Formula & Symmetry & System & Theory & Remark & Result \\
\hline
BaSrPb & P4/nmm & - & HISS & - & computed minimum direct band gap 0.533 eV; hole eff. mass (directional harmonic avg.) 0.245 m_0; G$_{VRH}$ 13.50 GPa; E$_{Hill}$ 33.79 GPa; c$_{11}$ 44.49 GPa; c$_{12}$ 3.67 GPa \\
Sc$_2$TiAs$_3$ & I4/mmm & - & PET-OMat-S (machine-learned potential) & - & G$_{VRH}$ 53.14 GPa; E$_{Hill}$ 133.7 GPa; c$_{11}$ 159.5 GPa; c$_{12}$ 85.69 GPa; c$_{13}$ 29.55 GPa; c$_{33}$ 220.2 GPa \\
TiW$_3$S$_7$Te & P3m1 & - & LDA & - & computed bandgap energy 0.00 eV \\
Ir$_3$RuO$_8$ & Immm & - & AM05 & - & near-Fermi-level density of states (DOS, window half-width ≈ 0.4 eV) 0.477 states/eV per atom \\
YMn3Ni2 & P6/mmm & - & v2-sregTM & not the ground state & magnetization M 0.80 Bohr magnetons per atom \\
SeO2 & P42/mbc & - & mBEEF & - & median optical transition energy 7.181 eV \\
TiTa2Mo & P4/mmm & - & PBEsol & - & polycrystalline longitudinal elastic wave velocity v$_l$ 4.330 km/s; transverse wave speed c$_T$ in a polycrystalline solid 1.715 km/s; Debye characteristic temperature from elastic data 226.6 K \\
Ba$_2$Fe$_2$OSe$_2$H$_2$ & I4/mmm & - & LDA & - & magnetization M 0.87 Bohr magnetons per atom \\
ScKS$_2$O$_8$ & C2/m & using the ScAgS$_2$O$_8$ cell parameters & r2SCAN & - & computed bandgap energy 4.87 eV \\
Ni$_{12}$AlAgCu$_2$ & P-1 & +3% equibiaxial strain in (010), other strain components zero & PBEsol & - & near-Fermi-level density of states (DOS, window half-width ≈ 0.4 eV) 1.363 states/eV per atom; electron spin polarization in an energy window around E$_F$ -45.59 %; largest on-site spin moment 0.516 μB; energy relative to the unstrained structure 26.13 meV/atom; mean in-plane stress σ$_∥$ (positive = tensile) 11.68 GPa \\
LaPtGa3 & I4mm & on the lattice of LaNiGa3 & MS-B86bl & - & near-Fermi-level density of states (DOS, window half-width ≈ 0.2 eV) 0.441 states/eV per atom \\
Ta$_8$Ge & I4/mmm & - & PBEsol & doubtful: the cell is unstable against strain in DFT & c$_{11}$ 193.1 GPa; c$_{12}$ 260.9 GPa; c$_{13}$ 162.4 GPa; c$_{33}$ 277.7 GPa; c$_{44}$ 85.89 GPa \\
CaCuPH & P63mc & - & r2SCAN & - & E$_{form}$ -0.61 eV/atom \\
TaCu4Al5 & P4/mmm & - & PBEsol & - & near-Fermi-level density of states (DOS, window half-width ≈ 0.2 eV) 0.420 states/eV per atom \\
CaAt$_2$ & P-3m1 & +2% biaxial strain parallel to (0001) & MS1 & - & hole eff. mass (directional harmonic avg.) 0.627 m_0 \\
Cu$_3$Bi & I4/mmm & - & PET-OMat-S (machine-learned potential) & - & lowest zone-center optical phonon frequency (negative if imaginary) 45.52 cm-1 \\
ZrNbAg$_6$ & Amm2 & - & r2SCAN & - & E$_{form}$ 0.22 eV/atom \\
AuGaSTe & R3m & - & r2SCAN+D3(BJ) & - & average volume per atom 24.3 Å^3/atom \\
K$_3$AsP$_2$ & C2/c & - & PBEsol & - & lowest zone-center optical phonon frequency (negative if imaginary) 36.70 cm-1 \\
ordered Sn$_{0.25}$Ge$_{0.75}$S & Pmmm & 1.5 GPa & r2SCAN & - & distance from Sn to its farthest first-shell neighbor 2.808 angstrom; volumetric strain -2.164 % \\
Ni$_7$Ge$_2$Si$_2$ & P3m1 & - & r2SCAN & - & near-Fermi-level density of states (DOS, window half-width ≈ 0.4 eV) 0.502 states/eV per atom \\
C4H5BrN2O & P-1 & -3% biaxial strain in the (001) plane & HSE06+D3 & - & computed minimum direct band gap 5.172 eV \\
MnRhGa & Pnma & - & SevenNet-l3i5 (machine-learned potential) & not the ground state & bulk modulus B$_0$ 120 GPa \\
BaCdZn$_2$ & R3m & - & PBEsol & - & bulk modulus B$_0$ 39 GPa \\
BaCa$_2$Sn$_4$ & Immm & - & PBEsol & without LO-TO splitting & highest-frequency Γ mode without LO–TO splitting 178 cm-1 \\
YSc4AlN6 & P3m1 & - & HSE06 & - & E$_{form}$ -1.84 eV/atom \\
Cs$_2$K$_2$ZrSe$_4$ & C222 & - & PBEsol & - & average volume per atom 48.0 Å^3/atom \\
BeCaO$_2$ & I-42d & - & MACE-MPA-0 (machine-learned potential) & - & average volume per atom 10.4 Å^3/atom \\
ordered In$_{0.25}$Ga$_{0.75}$P$_{0.75}$Sb$_{0.25}$ & P3m1 & - & HSE06 & - & computed bandgap energy 0.22 eV \\
Na2InGaTe4 & I-42m & - & SCAN+rVV10 & - & average volume per atom 35.4 Å^3/atom \\
C$_{16}$H$_4$Cl$_4$N$_4$ & P-1 & +0.5% biaxial strain parallel to (001) & r2SCAN+rVV10 & doubtful & hole eff. mass (directional harmonic avg.) 1.265 m_0 \\
Ba$_2$IrS$_6$ & Fm-3m & - & HSE06 & - & E$_{form}$ -0.70 eV/atom \\